transition-state theory on optB88-vdW//r2SCAN+rVV10 run on clean (110) facet of W, reaction Hf(NMe2)4 → C8H23HfN4* + H* (by C-H scission; Hf(NMe2)4 = tetrakis(dimethylamido)hafnium) at a full inhibitor layer of methanethiol (bound by MeSH → CH3S* + ½ H2; 8.1 per nm²), less one molecule per cell,, 1.48 nm² slab cell, gas phase at 10 Pa (remark: not checked against measurements; an unconfirmed saddle; the reference layer relaxed to a lower form; with estimated vibrations) finished: k_B T² d ln k/dT for the reaction from the adsorbed state at 250 °C = 2.70 eV, common logarithm of the forward reaction rate coefficient (per second, from the adsorbed state) at 250 °C = -17.5, log10 of the reaction probability at 250 °C = -28.3
transition-state theory on HSE06-D3(BJ)//r2SCAN+rVV10 run on amorphous Al2O3 with 7.2 OH per nm², reaction O-H* + HfCl4 → O-HfCl3* + HCl at a full inhibitor layer of (dimethylamino)trimethylsilane (bound by SiMe3(NMe2) + H* → SiC3H9* + C2H7N; 2.7 per nm²), 1.11 nm² cell, gas at 10 Pa (remark: not checked against measurements; one patch of a glass that a learned potential made; the slab has a lower form; with estimated vibrations) finished: k_B T² d ln k/dT for the reaction from the adsorbed state at 250 °C = 0.77 eV, common logarithm of the forward reaction rate coefficient (per second, from the adsorbed state) at 250 °C = 5.7, log10 of the reverse rate constant in s⁻¹ at 250 °C = 10.1, log10 of the reaction probability at 250 °C = -3.9